Computed values

## (101)-oriented alpha-cristobalite SiO$_2$ with 4.9 Q3 Si-OH surface sites per nm², band of the torsion of OH bonded to Si (one mode per cell) at the reacting site before the step O-MoCl4* + SiH4 → O-MoHCl3* + SiH3Cl (earlier: MoCl5 binds at O-H and loses Cl as HCl), in-plane cell area of 1.6 nm²
r²SCAN+rVV10 results
remark: not checked against measurements
infrared intensity (per cell, field normal to the surface): 5.5 km/mol

## otherwise H-covered Si(001)-2×1, band of the Ge-B stretch of BH2 bonded to Ge and Si (mixed with the bend of SiH bonded to B and two Si; skeletal bend at SiH bonded to B and two Si; the lower in wavenumber of 2 such; one mode per cell) at the reacting site after the step BH3(g) → BH2* + H* (at the two atoms of one dimer (bare Si and bare Ge)), 2.4 nm² cell
r²SCAN+rVV10 results
remark: not checked against measurements; other bonds also changed, which the equation doesn't show; the product may have lower forms
infrared intensity (per cell, field normal to the surface): 0.8 km/mol